Computed values

ZnScZr2 (P4mm) | MS0 | N(E) within ~0.2 eV of E$_{F}$: 1.123 states/eV per atom | average band velocity magnitude at E$_{F}$: 1.982 10⁵ m/s
MoReS3Se (P3m1) | rVV10 | N(E) within ~0.2 eV of E$_{F}$: 0.487 states/eV per atom | G$_{H}$: 30.43 GPa | Hill-averaged Young's modulus: 76.38 GPa | c$_{11}$: 155.5 GPa | c$_{12}$: 27.56 GPa | c$_{13}$: 24.70 GPa